Q: What does r2SCAN give for Y$_4$Rh$_7$Sn$_6$ in Im$\bar{3}$m?
A: The number of electrons in occupied 4d states per Y atom is 2.0, the occupied Y 4d band centre relative to E$_F$ is -2.63 eV, the number of electrons in occupied 4d states per Rh atom is 8.4, the occupied Rh 4d band centre relative to E$_F$ is -2.34 eV, the number of electrons in occupied 5s states per Sn atom is 1.3 and the occupied Sn 5s band centre relative to E$_F$ is -7.92 eV.

Task: estimate the r2SCAN result for BaPtZnIn$_2$ in P4/nmm.
Answer: number of electrons in occupied 5p states per Ba atom 6.0, occupied Ba 5p band centre relative to E$_F$ -13.55 eV, number of electrons in occupied 5d states per Pt atom 9.2, occupied Pt 5d band centre relative to E$_F$ -3.00 eV, number of electrons in occupied 3d states per Zn atom 10 and occupied Zn 3d band centre relative to E$_F$ -7.32 eV

Task: estimate the r2SCAN result for NaLa2SbO6 in R-3.
Answer: number of electrons in occupied 5p states per Sb atom 1.0, Sb 5p-band center vs. VBM (occupied states) -3.92 eV, number of electrons in occupied 2p states per O atom 4.9 and O 2p-band center vs. VBM (occupied states) -1.65 eV

Task: estimate the r²SCAN+U result for Sr$_2$NbVO$_6$ in C2/m.
Answer: number of electrons in occupied 4d states per Nb atom 2.6, Nb 4d-band center vs. VBM (occupied states) -5.47 eV, number of electrons in occupied 3d states per V atom 3.1, V 3d-band center vs. VBM (occupied states) -2.52 eV, number of electrons in occupied 2p states per O atom 5.1 and O 2p-band center vs. VBM (occupied states) -4.01 eV

Q: What does r²SCAN+U+rVV10 give for C$_2$H$_{12}$Fe$_2$N$_2$O$_{10}$P$_2$ in P2$_1$/c?
A: The number of electrons in occupied 2p states per C atom is 2.9, the C 2p-band center vs. VBM (occupied states) is -5.21 eV, the number of electrons in occupied 3p states per P atom is 1.1, the P 3p-band center vs. VBM (occupied states) is -4.95 eV, the number of electrons in occupied 2p states per O atom is 5.1 and the O 2p-band center vs. VBM (occupied states) is -2.88 eV.

Q: What does r²SCAN+U give for CoGa$_2$TeO$_6$ in C2/c?
A: The number of electrons in occupied 3d states per Co atom is 7.2, the Co 3d-band center vs. VBM (occupied states) is -2.63 eV, the number of electrons in occupied 4s states per Ga atom is 0.5, the Ga 4s-band center vs. VBM (occupied states) is -6.24 eV, the number of electrons in occupied 4p states per Ga atom is 0.8 and the Ga 4p-band center vs. VBM (occupied states) is -4.13 eV.

Q: What does r2SCAN give for YTiFe10 in Pmmm?
A: The number of electrons in occupied 4d states per Y atom is 2.4, the occupied Y 4d band centre relative to E$_F$ is -2.23 eV, the number of electrons in occupied 3d states per Ti atom is 2.8, the occupied Ti 3d band centre relative to E$_F$ is -1.83 eV, the number of electrons in occupied 3d states per Fe atom is 6.8 and the occupied Fe 3d band centre relative to E$_F$ is -2.44 eV.

Q: What does r2SCAN give for NbV$_2$Au$_2$ in I4/mmm?
A: The number of electrons in occupied 4d states per Nb atom is 4.4, the occupied Nb 4d band centre relative to E$_F$ is -2.26 eV, the number of electrons in occupied 3d states per V atom is 3.8, the occupied V 3d band centre relative to E$_F$ is -1.87 eV, the number of electrons in occupied 5d states per Au atom is 9.6 and the occupied Au 5d band centre relative to E$_F$ is -5.02 eV.

Task: estimate the r2SCAN result for SrZrPt$_2$ in P4/mmm.
Answer: number of electrons in occupied 4d states per Zr atom 3.0, occupied Zr 4d band centre relative to E$_F$ -3.25 eV, number of electrons in occupied 5d states per Pt atom 9.1 and occupied Pt 5d band centre relative to E$_F$ -3.41 eV

Q: What does r2SCAN give for Sc$_3$Pt$_4$In$_4$ in Immm?
A: The number of electrons in occupied 5p states per In atom is 2.2 and the occupied In 5p band centre relative to E$_F$ is -3.51 eV.

Task: estimate the r2SCAN result for Cu$_4$Zn$_3$ in I4/mmm.
Answer: number of electrons in occupied 3d states per Cu atom 9.8, occupied Cu 3d band centre relative to E$_F$ -3.23 eV, number of electrons in occupied 3d states per Zn atom 10 and occupied Zn 3d band centre relative to E$_F$ -7.78 eV

Q: What does r2SCAN give for LiNb$_3$O$_8$ in P2$_1$/c?
A: The number of electrons in occupied 4d states per Nb atom is 2.5, the Nb 4d-band center vs. VBM (occupied states) is -3.41 eV, the number of electrons in occupied 2p states per O atom is 4.8 and the O 2p-band center vs. VBM (occupied states) is -2.07 eV.

Task: estimate the r²SCAN+rVV10 result for Sc(OH)I$_2$·5H$_2$O in P$\bar{1}$.
Answer: number of electrons in occupied 3d states per Sc atom 1.1, Sc 3d-band center vs. VBM (occupied states) -4.61 eV, number of electrons in occupied 2p states per O atom 5.0, O 2p-band center vs. VBM (occupied states) -5.14 eV, number of electrons in occupied 1s states per H atom 0.4 and H 1s-band center vs. VBM (occupied states) -7.93 eV

Q: What does r2SCAN give for Ta14Al in P42/mnm?
A: The number of electrons in occupied 5d states per Ta atom is 4.0, the occupied Ta 5d band centre relative to E$_F$ is -1.84 eV, the number of electrons in occupied 3p states per Al atom is 2.4 and the occupied Al 3p band centre relative to E$_F$ is -2.88 eV.

Task: estimate the r²SCAN+U+rVV10 result for Cu₅PtCl₁₂ in C2/m.
Answer: number of electrons in occupied 3d states per Cu atom 9.6, Cu 3d-band center vs. VBM (occupied states) -3.27 eV, number of electrons in occupied 5d states per Pt atom 8.0, Pt 5d-band center vs. VBM (occupied states) -4.99 eV, number of electrons in occupied 3p states per Cl atom 5.4 and Cl 3p-band center vs. VBM (occupied states) -3.71 eV

Task: estimate the r²SCAN+rVV10 result for Rb4Ce3US8 in R-3m.
Answer: number of electrons in occupied 4p states per Rb atom 6.0, Rb 4p-band center vs. VBM (occupied states) -12.29 eV, number of electrons in occupied 5d states per Ce atom 1.7, number of electrons in occupied 4f states per Ce atom 1.2, Ce 4f-band center vs. VBM (occupied states) -0.69 eV and number of electrons in occupied 6d states per U atom 1.9